Simulation summary

compound	symmetry	method	remark	result
Ca₂PdCu₄Ga₃	No. 115	r2SCAN	metallic, and in good metals electrons carry most of the heat	bulk over shear modulus 4.81; longitudinal sound speed 4.10 km/s; transverse sound speed 1.66 km/s; mean sound speed 1.87 km/s; Debye temperature 216 K; minimum lattice thermal conductivity 0.62 W/(m K)
ScPd₃Sn₂	No. 65	r2SCAN	-	resistivity times mean free path along worst axis 23.2 ×10⁻¹⁶ Ω m²
Pt₂AuGe₄	No. 166	r2SCAN	-	energy of formation -0.23 eV/atom
RbCaCdCl5	C2/c	r2SCAN+rVV10	-	volume 30.7 Å³/atom
La₂RhPd₄Sb₃	No. 115	r2SCAN	-	states at the Fermi level per eV per atom of its element (La 5d) 0.63; states at the Fermi level per eV per atom of its element (La 4f) 0.12; states at the Fermi level per eV per atom of its element (Rh 4d) 1.55; states at the Fermi level per eV per atom of its element (Pd 4d) 0.39; states at the Fermi level per eV per atom of its element (Sb 5s) 0.039; states at the Fermi level per eV per atom of its element (Sb 5p) 0.58
Cs₂HgSn₃S₈	No. 19	r2SCAN+rVV10 shifted to the HSE06 gap	-	theoretical onset above band gap 0.05 eV; onset of direct absorption at 10 per μm 3.45 eV; direct absorption at 589 nm 0.00 per μm; efficiency of an ideal solar cell 0.5 μm thick by direct absorption 9.3 %
Cs2Sn2O3	Pnma	r2SCAN with spin–orbit coupling	-	valence spin splitting 0.00 meV; valence spin splitting coefficient α 0.00 eV Å; conduction spin splitting 0.00 meV; conduction spin splitting coefficient α 0.00 eV Å
Ba₆Rh₂AsBr₃	No. 12	r2SCAN+rVV10	-	electron mass (at 5° from [101]) 0.83 m_e; electron mass (along b) 2.4 m_e; electron mass (at 8° from [10−1]) 3.1 m_e